Computed values

BiSbTeS2 (R-3m) / HSE06 hybrid DFT / computed E_g (direct): 1.20 eV
Na2NiP2 (Cmcm) / HSE06 hybrid DFT / computed E_g (direct): 1.28 eV
YZn2SbO6 (R3) / HSE06 hybrid DFT / computed E_g (direct): 4.23 eV / crystal density: 6.15 g/cm3
Mg3ZnTa2O9 (P3c1) / HSE06 hybrid DFT / computed E_g (direct): 5.45 eV
YScO3 (R3c) / HSE06 hybrid DFT / computed E_g (direct): 6.27 eV
RbIClF (P2_1/m) / r2SCAN+rVV10 / computed E_g (direct): 2.85 eV
Sn3SeS2 (Cmc2_1) / r2SCAN meta-GGA / computed E_g (direct): 1.44 eV
Na2TaNbO6 (R3) / r2SCAN+rVV10 / computed E_g (direct): 3.30 eV
HgAl2S4 (I-4) / HSE06 hybrid DFT / computed E_g (direct): 3.23 eV / computed band-gap energy (incl. SOC): 3.14 eV / crystal density: 3.97 g/cm3 / energy relative to competing phases: -33 meV per atom; vs experiment: density 4.11 g/cm³ (tetragonal, chalcopyrite type, X-ray density)
cubic caesium silver antimony chloride / HSE06 hybrid DFT / computed E_g (direct): 3.26 eV
AsOBr (C2) / r2SCAN+rVV10 / computed E_g (direct): 2.92 eV
bismuth(III) oxyiodide (Pnma) / HSE06 hybrid DFT / computed E_g (direct): 2.95 eV; vs experiment: BiOI (P4/nmm): smallest direct gap 1.94 eV (298 K, optical absorption)